Simulation summary

When tetragonal (P42/nmc) Hf0.5Zr0.5O2 with Si on 6.25% of the cation sites (clamped to the polar phase's (001) plane at 0% biaxial strain, in its own lowest orientation, one quasi-random Hf15Zr15Si2O64 cell) is calculated with r2SCAN+rVV10 (remark: this method missed its lab check; the monoclinic phase is strongly distorted; the tetragonal cell is distorted, and is tetragonal only on average), the energy relative to the monoclinic film is -9.9 meV per formula unit.
We ran r2SCAN+rVV10 on polar orthorhombic (Pca21) ZrO2 with Si on 6.25% of the cation sites (film constrained in plane to the (001) net of the polar phase, biaxially strained by +3%, own lowest-energy orientation, alloy modeled by one Zr30Si2O64 SQS) (remark: not checked against measurements; the best-oriented polar phase is strongly distorted) and found that its energy relative to the monoclinic film is 55.8 meV per formula unit.